DFT results

AuCu3In (No. 74), (001) face, 12.7 Å film by PET-MAD-S 1.6 (machine-learned potential) => surface formation energy 1.24 J m-2
Sc2Rh3Ga (No. 164), (10-10) face, 7.6 Å film by vdW-DF2 (remark: doubtful: it includes the strain energy of another functional's geometry) => surface formation energy 1.50 J m-2
SrRh2Ga2 (No. 129), (100) face, 6.5 Å film by PBEsol => surface formation energy 1.29 J m-2
Pd2Au3In8 (No. 65), (100) face, 9.2 Å film by N12 => surface formation energy 0.57 J m-2
Au2Ag7Ga2 (No. 12), (110) face, 13.9 Å film by vdW-DF2 (remark: doubtful: it includes the strain energy of another functional's geometry) => surface formation energy 0.20 J m-2
CsScS2 (No. 194), (11-20) face, 3.8 Å film by PBEsol => surface formation energy 0.28 J m-2
Mg2RuH6 (No. 225), (111) face, 3.8 Å film by BLYP (remark: doubtful: it includes the strain energy of another functional's geometry) => surface formation energy 0.23 J m-2
Co8N (No. 225), (111) face, 4.1 Å film by PBEsol => surface formation energy 2.57 J m-2